First-principles data

| Crystal | Symmetry | Case | Theory | Remark | Result |
|---|---|---|---|---|---|
| Sn2GeSi | Cm | neutral Ge vacancy (next to 4 Sn), 24-atom cell | DFT-PBEsol | - | density of states within about 0.4 eV of the Fermi energy 0.239 states/eV per atom |
| Ca5MgGa2 | No. 69 | neutral magnesium vacancy, supercell of 32 atoms | r2SCAN+rVV10+SOC | - | density of states within about 0.4 eV of the Fermi energy 0.820 states/eV per atom |
| V2Nb3Ta2C7 | R3m | Ge substituting for C (site 6 of 7), 14.3% Ge | DFT-r2SCAN | - | density of states within about 0.4 eV of the Fermi energy 0.448 states/eV per atom |
| Ti2RhPtCu2Al2 | No. 115 | - | DFT-HSE06 | - | density of states within about 0.4 eV of the Fermi energy 0.439 states/eV per atom |
| delta′-NbN | - | nitrogen-site fluorine, 1/18 substitution | SOGGA | - | density of states within about 0.4 eV of the Fermi energy 0.255 states/eV per atom |
| TiCu3S4 | No. 215 | neutral titanium vacancy, supercell of 32 atoms | DFT-HSE06 | - | density of states within about 0.4 eV of the Fermi energy 0.459 states/eV per atom |
| TaMoSe3Te | No. 25 | neutral tellurium vacancy, supercell of 24 atoms | DFT-r2SCAN | doubtful: the cells may differ in a second way, such as a distortion that only some of them made, so their differences needn't come from the stated change | density of states within about 0.4 eV of the Fermi energy 0.457 states/eV per atom |
| Hf4Rh3Zn | I4/mmm | Ni substituting for Rh (14-fold site), 1 in 12 | DFT-PBEsol | - | density of states within about 0.4 eV of the Fermi energy 0.754 states/eV per atom |
| TiTa4 | No. 166 | titanium-site hafnium, 1/7 substitution | DFT-HSE06 | - | density of states within about 0.4 eV of the Fermi energy 1.155 states/eV per atom |
| Ti4GaSn | No. 187 | - | r2SCAN+SOC | - | density of states within about 0.4 eV of the Fermi energy 0.881 states/eV per atom |
| ZrRh3Zn2 | P-3m1 | - | DFT-PBEsol | - | density of states within about 0.4 eV of the Fermi energy 0.371 states/eV per atom; Hill-averaged shear modulus GH 70.14 GPa; E_Hill 187.9 GPa; elastic stiffness c11 300.7 GPa; elastic stiffness c12 149.5 GPa; elastic stiffness c13 131.8 GPa |
| NbCoAl5 | No. 123 | cobalt-site iron, 1/4 substitution | DFT (LDA) | - | density of states within about 0.4 eV of the Fermi energy 0.499 states/eV per atom |
| Ni3Ti-type TiPt3 | - | titanium-site molybdenum (site 1 of 2), 1/8 substitution | DFT-r2SCAN | - | density of states within about 0.4 eV of the Fermi energy 0.578 states/eV per atom |
| CaGa2Sn | No. 62 | tin-site germanium, 1/8 substitution | HISS | - | density of states within about 0.4 eV of the Fermi energy 0.174 states/eV per atom |
| ordered W1.5Mo1.5Al | No. 25 | tungsten-site vanadium (site 1 of 2), 1/12 substitution | DFT-PBEsol | - | density of states within about 0.4 eV of the Fermi energy 0.409 states/eV per atom |
| Hf8C4N3 | C2/m | neutral O interstitial, 30-atom cell | r2SCAN+D3(BJ) | - | density of states within about 0.4 eV of the Fermi energy 0.225 states/eV per atom |
| Sc3MoN4 | No. 13 | - | DFT-r2SCAN | - | density of states within about 0.4 eV of the Fermi energy 0.185 states/eV per atom |
| Ti3Cu4Ge2 | P31m | neutral Ge-on-Cu antisite (12-fold site), 27-atom cell | r2SCAN+rVV10 | - | density of states within about 0.4 eV of the Fermi energy 0.544 states/eV per atom |
| Co2B | No. 140 | cobalt-site nickel, 1/16 substitution | DFT-r2SCAN | - | density of states within about 0.4 eV of the Fermi energy 0.670 states/eV per atom; degree of spin polarisation around EF -60.84 %; total magnetic moment per cell 20.42 Bohr magnetons; maximum spin magnetic moment on a single atom 1.512 Bohr magnetons |
| Hf3Te2 | No. 139 | hafnium-site potassium (13-fold site), 1/15 substitution | mBEEF | - | density of states within about 0.4 eV of the Fermi energy 0.501 states/eV per atom |
| CaScPt2Al | No. 119 | neutral aluminum vacancy, supercell of 45 atoms | TASK | - | density of states within about 0.4 eV of the Fermi energy 0.483 states/eV per atom |
| CaMgSn6 | No. 123 | neutral tin vacancy (next to 2 Ca, 2 Mg and 8 Sn), supercell of 32 atoms | r2SCAN+SOC | - | density of states within about 0.4 eV of the Fermi energy 0.445 states/eV per atom |
| ordered BaIn3.5Al0.5 | No. 115 | neutral barium vacancy, supercell of 30 atoms | HSEsol | - | density of states within about 0.4 eV of the Fermi energy 0.269 states/eV per atom |
| PdPtIn2 | No. 123 | - | DFT-r2SCAN | - | density of states within about 0.4 eV of the Fermi energy 0.315 states/eV per atom; enthalpy of mixing ΔH_mix from the Pm-3m end members PdIn and PtIn -8.605 meV atom⁻¹ |
| CrMoCN | P-3m1 | - | mBEEF | - | density of states within about 0.4 eV of the Fermi energy 0.390 states/eV per atom |
| Fe2CoPt5Ni4 | No. 1 | - | DFT-PBEsol | - | density of states within about 0.4 eV of the Fermi energy 1.053 states/eV per atom; degree of spin polarisation around EF -45.27 %; maximum spin magnetic moment on a single atom 2.977 Bohr magnetons; enthalpy of mixing ΔH_mix from the P-1 end members FePt3Ni2 and FeCo3Ni2 -5.198 meV atom⁻¹ |
| Ta3Nb3W2C4 | No. 156 | - | DFT-r2SCAN | - | density of states within about 0.4 eV of the Fermi energy 0.350 states/eV per atom |
| IrAg2Zn5 | C2/m | neutral N interstitial, 32-atom cell | DFT-PBEsol | - | density of states within about 0.4 eV of the Fermi energy 0.281 states/eV per atom |
| Sr3FeN3 | No. 176 | strontium-site barium, 1/12 substitution | DFT-PBEsol | - | density of states within about 0.4 eV of the Fermi energy 0.351 states/eV per atom; total magnetic moment per cell 0.026 Bohr magnetons; maximum spin magnetic moment on a single atom 1.442 Bohr magnetons |
| TaRh2Al | No. 139 | - | DFT-HSE06 | - | density of states within about 0.4 eV of the Fermi energy 0.187 states/eV per atom |
| C49 HfGe2 | - | neutral germanium vacancy (8-fold site), supercell of 30 atoms | DFT-PBEsol | - | density of states within about 0.4 eV of the Fermi energy 0.276 states/eV per atom |
| Mg3YZn3 | No. 176 | - | DFT-r2SCAN | - | density of states within about 0.4 eV of the Fermi energy 0.362 states/eV per atom |